Calculated properties

We ran SevenNet-l3i5 (machine-learned potential) on FePdF6 (R-3) and found that its elastic stiffness constant C44 is 31.10 GPa, its VRH Poisson's ratio is 0.104, its aggregate compressional wave velocity V_P is 3.296 km/s, its aggregate shear-wave velocity V_S is 2.192 km/s and its Debye characteristic temperature from elastic data is 297.2 K.